Within r2SCAN-D4//ωB97X-D3(BJ), the gas-phase ion-pair formation e⁻ + Hf(NH2)(NMe2)2 → Hf(NMe2)2⁺ + NH2⁻ + e⁻ (remark: not checked against measurements) is found to have an Eth (thermochemical, 0 K) of 9.43 eV.

Within PBE0-D3(BJ)//ωB97X-D3(BJ), the gas-phase ion-pair formation e⁻ + ZnH(SMe) → Zn(SMe)⁺ + H⁻ + e⁻ (remark: not checked against measurements) is found to have an Eth (thermochemical, 0 K) of 10.37 eV.

the gas-phase dissociative ionization e⁻ + nBuOH → CH3CH2CH2CHOH + H⁺ + 2 e⁻ (parent molecule: 1-butanol) was studied in CCSD(T)//ωB97X-D3(BJ), where its Eth (thermochemical, 0 K) equals 17.63 eV.

Within B2GP-PLYP-D3(BJ)//ωB97X-D3(BJ), the gas-phase dissociative ionization e⁻ + AuCl → Au + Cl⁺ + 2 e⁻ (remark: not checked against measurements) is found to have an Eth (thermochemical, 0 K) of 15.72 eV.

Within PBE0-D3(BJ)//ωB97X-D3(BJ), the gas-phase ion-pair formation e⁻ + COF2 → FCO⁺ + F⁻ + e⁻ (remark: not checked against measurements) is found to have an Eth (thermochemical, 0 K) of 11.40 eV.

the gas-phase dissociative ionization e⁻ + GeH2Et → GeHEt⁺ + H + 2 e⁻ was studied in ωB97M-V//ωB97X-D3(BJ) (remark: not checked against measurements), where its Eth (thermochemical, 0 K) equals 10.47 eV.

the gas-phase dissociative ionization e⁻ + Ni(PMe3) → Ni⁺ + PMe3 + 2 e⁻ was studied in r2SCAN-D4//ωB97X-D3(BJ) (remark: not checked against measurements; a ground state's spin is unsure), where its Eth (thermochemical, 0 K) equals 9.86 eV.

the ionizing collision of an electron with a free HfHF molecule producing HfH + F⁺ + 2e was studied in CCSD(T)//ωB97X-D3(BJ) (remark: not checked against measurements), where its Eth (thermochemical, 0 K) equals 24.10 eV.

Within B2GP-PLYP-D3(BJ)//ωB97X-D3(BJ), electron-impact cracking of FeCl2(CO)4 gas to FeCl(CO)4⁺ + Cl + 2e⁻ (remark: not checked against measurements; a ground state's spin is unsure) is found to have an Eth (thermochemical, 0 K) of 10.63 eV.

Within ωB97M-V//ωB97X-D3(BJ), the gas-phase dissociative electron attachment e⁻ + InMe(NEt2) → In(NEt2) + CH3⁻ (remark: not checked against measurements) is found to have an Eth (thermochemical, 0 K) of 0.73 eV.

Be⁺ production in the gas phase through e⁻ + BeCl → Be⁺ + Cl + 2e⁻ was studied in r2SCAN-D4//ωB97X-D3(BJ) (remark: not checked against measurements), where its Eth (thermochemical, 0 K) equals 13.13 eV.

Within r2SCAN-D4//ωB97X-D3(BJ), the gas-phase dissociative electron attachment e⁻ + TiCpMe → TiMe + Cp⁻ (remark: not checked against measurements) is found to have an Eth (thermochemical, 0 K) of 2.41 eV.

the gas-phase dissociative ionization e⁻ + CuH(acac) → CuH + acac⁺ (rearranged) + 2 e⁻ (acac: acetylacetonato) was studied in ωB97M-V//ωB97X-D3(BJ) (remark: not checked against measurements), where its Eth (thermochemical, 0 K) equals 10.80 eV.

the gas-phase dissociative electron attachment e⁻ + ZnMe(NiPr2) → Zn(NiPr2)⁻ + CH3 was studied in ωB97M-V//ωB97X-D3(BJ) (remark: not checked against measurements), where its Eth (thermochemical, 0 K) equals 1.99 eV.

Within CCSD(T)//ωB97X-D3(BJ), the gas-phase dissociative ionization e⁻ + TaCl3I → TaCl3⁺ + I + 2 e⁻ (remark: not checked against measurements) is found to have an Eth (thermochemical, 0 K) of 10.42 eV.

Within PBE0-D3(BJ)//ωB97X-D3(BJ), the gas-phase dissociative electron attachment e⁻ + Ti(OEt)2 → Ti(OEt)⁻ + OEt (remark: not checked against measurements; a structure keeps a stray imaginary mode) is found to have an Eth (thermochemical, 0 K) of 4.13 eV.